Calculated properties

At the PBE level, KAg2SbS3 (P-1, no. 2) shows a ΔEf of -0.46 eV per atom. At the HSE06+D3 level, SrTa2O6 (Pnma, no. 62) shows a ΔEf of -3.14 eV per atom. According to PBE, rutile-type CoF2 has a ΔEf of -1.72 eV per atom. As measured, it has a formation enthalpy of -666 kJ/mol, or -2.3 eV/atom (tetragonal). At the AM05 level, beta-Ag8SnSe6 (remark: it relaxed far from the starting structure) shows a ΔEf of -0.11 eV per atom. Experimentally, it has a formation enthalpy of -320.4 kJ/mol (298 K, EMF).